Calculations on Sn(NMe2)4 adsorbed on bare rutile TiO2(110) (coverage 0.87 per nm², reacted: split into SnC6H18N3 (on O and Ti) and C2H6N (on Ti), 1 Sn-N bond opened) with ωB97M-V//r²SCAN+rVV10 (remark: not checked against measurements; depends on the slab's thickness; other products may be lower) yield a reactive adsorption energy from the gas (negative if exothermic) of -3.39 eV.

With rev-vdW-DF2//r²SCAN+rVV10, we obtain for HfCp(NMe2)3 adsorbed on hydroxylated monoclinic HfO2(001), with 7.6 bridging OH per nm² (coverage 0.95 per nm², reacted: HfC11H24N3 (with H from the surface, on Hf and O)) (remark: not checked against measurements; other products may be lower) a reactive adsorption energy from the gas (negative if exothermic) of -1.38 eV.

Calculations on Si2Cl6 on a GaN(0001) slab with OH on three out of four top Ga atoms and H2O on the others (coverage 0.95 per nm², reacted: split into Si2O2H2Cl4 (with H2O2 from the surface, unbound) and 2 × Cl (on Ga), 2 Si-Cl bonds opened) with rev-vdW-DF2//r²SCAN+rVV10 (remark: not checked against measurements; the slab has an unscreened polarization field; the surface is metastable, as it has a lower form; other products may be lower) yield a reactive adsorption energy from the gas (negative if exothermic) of -1.97 eV.

With r²SCAN+rVV10, we obtain for GaMe3 adsorbed on bare amorphous Al2O3 (coverage 0.90 per nm², reacted: split into GaC2H6 (on O) and CH3 (on Al), 1 Ga-C bond opened) (remark: not checked against measurements; one small patch, and a learned potential made the glass; other products may be lower) a reactive adsorption energy from the gas (negative if exothermic) of -2.38 eV.